First-principles data

According to DFT (PBEsol), an InAlN2(11-20) slab [No. 156] (film thickness 9.9 Å) has a conduction band minimum below the vacuum level of 4.3 eV.